DFT results

At the LAK ΔSCF on r2SCAN geometries level, a Zn atom (neighbours O at 1.90, 1.95 and 1.99 Å; nearest metal Zn at 2.82 Å; 2.63 Å from the defect) at interstitial H (charge +1; as a hydroxyl; nearest metals Zn at 2.4 Å, Zn at 2.5 Å, Zn at 2.6 Å, Zn at 2.6 Å and Ga at 2.8 Å) in amorphous Ga-Zn oxide (Ga:Zn = 1:5) (remark: not checked against measurements; a learned potential made the glass; without the cell's charged background, about 0.2 eV higher per unit of positive charge) shows a Zn 2p BE shift vs. mean Zn BE of the defect-free film of 0.89 eV.